formula  space group  case  functional  remark  energy relative to the unstrained structure [meV per atom]
Cu₅Ge  C2/m, no. 12  -3.6% isotropic strain within the (100) plane  r2SCAN  doubtful  25.81